Simulation summary

| crystal | functional | Al–F bond distance in the adsorbate [Å] | Al–H bond distance in the adsorbate [Å] |
|---|---|---|---|
| AlH(CH<sub>3</sub>)<sub>2</sub>F adsorbed on the Al-terminated RuAl(100) surface | rev-vdW-DF2 | 1.96 | 1.83 |